Simulation summary

Ga16Sn7ReO32 in Cm / DFT (r2SCAN) (remark: the magnetic order is undecided) / largest atomic moment: 1.46 μB / magnetisation: 0.04 T / lead of parallel spins over the best other order: -0.1 meV per magnetic atom
Sc17Mo3TcO36 in P1 / DFT (r2SCAN) (remark: the magnetic order is undecided) / largest atomic moment: 1.71 μB / magnetisation: 0.00 T / lead of parallel spins over the best other order: -1 meV per magnetic atom